Computed values

Within a learned potential, on slabs that it relaxed and DFT didn't, BBa2Br2Pt2 (I4/mmm, no. 139) is found to have a mean surface energy of the equilibrium shape, from slabs that a learned potential relaxed and DFT didn't of 0.39 J/m², a share of the equilibrium shape on its main form of face, from slabs that a learned potential relaxed and DFT didn't of 64 %, a flatness of the equilibrium shape, from slabs that a learned potential relaxed and DFT didn't of 3.82, an elongation of the equilibrium shape, from slabs that a learned potential relaxed and DFT didn't of 1 and a sphericity of the equilibrium shape, from slabs that a learned potential relaxed and DFT didn't of 0.70. Within a learned potential, on slabs that it relaxed and DFT didn't, thulium disulfide (TmS2) (P21/c, no. 14) is found to have a mean surface energy of the equilibrium shape, from slabs that a learned potential relaxed and DFT didn't of 0.81 J/m², a share of the equilibrium shape on its main form of face, from slabs that a learned potential relaxed and DFT didn't of 38 %, a flatness of the equilibrium shape, from slabs that a learned potential relaxed and DFT didn't of 1.05, an elongation of the equilibrium shape, from slabs that a learned potential relaxed and DFT didn't of 1.06 and a sphericity of the equilibrium shape, from slabs that a learned potential relaxed and DFT didn't of 0.91. ILa2Ni2 (P-6m2, no. 187) (face: (0 0 1)) was studied in a learned potential, on slabs that it relaxed and DFT didn't, where its mean surface energy of the equilibrium shape, from slabs that a learned potential relaxed and DFT didn't equals 0.83 J/m², its share of the equilibrium shape on its main form of face, from slabs that a learned potential relaxed and DFT didn't equals 36 %, its flatness of the equilibrium shape, from slabs that a learned potential relaxed and DFT didn't equals 1.81, its elongation of the equilibrium shape, from slabs that a learned potential relaxed and DFT didn't equals 1, its sphericity of the equilibrium shape, from slabs that a learned potential relaxed and DFT didn't equals 0.90 and its share of the equilibrium shape on {001}, from slabs that a learned potential relaxed and DFT didn't equals 36 %. Within a learned potential, on slabs that it relaxed and DFT didn't, ScZrCH (P3m1, no. 156) (face: (0 0 1)) is found to have a mean surface energy of the equilibrium shape, from slabs that a learned potential relaxed and DFT didn't of 1.56 J/m², a share of the equilibrium shape on its main form of face, from slabs that a learned potential relaxed and DFT didn't of 72 %, a flatness of the equilibrium shape, from slabs that a learned potential relaxed and DFT didn't of 1.35, an elongation of the equilibrium shape, from slabs that a learned potential relaxed and DFT didn't of 1, a sphericity of the equilibrium shape, from slabs that a learned potential relaxed and DFT didn't of 0.84 and a share of the equilibrium shape on {001}, from slabs that a learned potential relaxed and DFT didn't of 27 %. Cd4NTi2 (P-3m1, no. 164) was studied in a learned potential, on slabs that it relaxed and DFT didn't, where its mean surface energy of the equilibrium shape, from slabs that a learned potential relaxed and DFT didn't equals 1.13 J/m², its share of the equilibrium shape on its main form of face, from slabs that a learned potential relaxed and DFT didn't equals 37 %, its flatness of the equilibrium shape, from slabs that a learned potential relaxed and DFT didn't equals 1.5, its elongation of the equilibrium shape, from slabs that a learned potential relaxed and DFT didn't equals 1 and its sphericity of the equilibrium shape, from slabs that a learned potential relaxed and DFT didn't equals 0.87. Na2Ca2Eu (P-3m1) (face: (0 0 1)) was studied in a learned potential, on slabs that it relaxed and DFT didn't, where its mean surface energy of the equilibrium shape, from slabs that a learned potential relaxed and DFT didn't equals 0.29 J/m², its share of the equilibrium shape on its main form of face, from slabs that a learned potential relaxed and DFT didn't equals 43 %, its flatness of the equilibrium shape, from slabs that a learned potential relaxed and DFT didn't equals 1.92, its elongation of the equilibrium shape, from slabs that a learned potential relaxed and DFT didn't equals 1, its sphericity of the equilibrium shape, from slabs that a learned potential relaxed and DFT didn't equals 0.86 and its share of the equilibrium shape on {001}, from slabs that a learned potential relaxed and DFT didn't equals 43 %. Within a learned potential, on slabs that it relaxed and DFT didn't, O5P2Pr4Zn2 (R-3m, no. 166) (face: (1 0 15)) is found to have a mean surface energy of the equilibrium shape, from slabs that a learned potential relaxed and DFT didn't of 0.94 J/m², a share of the equilibrium shape on its main form of face, from slabs that a learned potential relaxed and DFT didn't of 42 %, a flatness of the equilibrium shape, from slabs that a learned potential relaxed and DFT didn't of 1.83, an elongation of the equilibrium shape, from slabs that a learned potential relaxed and DFT didn't of 1 and a sphericity of the equilibrium shape, from slabs that a learned potential relaxed and DFT didn't of 0.85. Within a learned potential, on slabs that it relaxed and DFT didn't, Mg2Zr3 (P-3m1, no. 164) (face: (0 0 1)) is found to have a mean surface energy of the equilibrium shape, from slabs that a learned potential relaxed and DFT didn't of 1.26 J/m², a share of the equilibrium shape on its main form of face, from slabs that a learned potential relaxed and DFT didn't of 33 %, a flatness of the equilibrium shape, from slabs that a learned potential relaxed and DFT didn't of 1.45, an elongation of the equilibrium shape, from slabs that a learned potential relaxed and DFT didn't of 1, a sphericity of the equilibrium shape, from slabs that a learned potential relaxed and DFT didn't of 0.92 and a share of the equilibrium shape on {001}, from slabs that a learned potential relaxed and DFT didn't of 33 %. Within a learned potential, on slabs that it relaxed and DFT didn't, BaSbSc (I4/mmm, no. 139) is found to have a mean surface energy of the equilibrium shape, from slabs that a learned potential relaxed and DFT didn't of 0.54 J/m², a share of the equilibrium shape on its main form of face, from slabs that a learned potential relaxed and DFT didn't of 52 %, a flatness of the equilibrium shape, from slabs that a learned potential relaxed and DFT didn't of 2.42, an elongation of the equilibrium shape, from slabs that a learned potential relaxed and DFT didn't of 1 and a sphericity of the equilibrium shape, from slabs that a learned potential relaxed and DFT didn't of 0.80.